Calculated properties

SnGeSSe (Pm, #6), [010]–[100] shear strain: +2.25%
functional: GW (G0W0 from PBEsol)
calculated lowest direct band-gap energy E_dir: 1.256 eV

fluorite-type CoSi2
functional: SevenNet-l3i5 (machine-learned potential)
lowest zone-center optical phonon frequency (negative if imaginary): 286.1 1/cm